Computed values

With HSE06, we obtain for a sulfur–tantalum defect pair (S_O–Ta_Hf) in m-HfO2 (remark: the host may rearrange around S_O–Ta_Hf(+7); S_O–Ta_Hf(+7) may not be converged; a level of S_O–Ta_Hf may be missing) a total spin moment for q = +7 of 0 Bohr magnetons.